HISS gives the Ti_Hf–N_i pair in monoclinic hafnium oxide (space group P2_1/c) (μ_tot(q = +2) = 1 μB, μ_tot(q = +1) = 0 μB) (remark: a lower electronic state was found; the host also self-traps holes; such barriers missed their lab check, and real ones can be far lower) a classical barrier for hole capture at charge state +1 (configuration-coordinate diagram) of 0.07 eV and a hole capture barrier from Marcus theory (initial charge state +1) of 0.01 eV.
optB88-vdW//rev-vdW-DF2 gives the reaction CH2CH(CH2)O* → CH2CHCH2* + O* on Ir(100) (remark: the same calculation in rev-vdW-DF2 missed its lab check) an energy barrier for the surface reaction from the adsorbed initial state of 0.58 eV.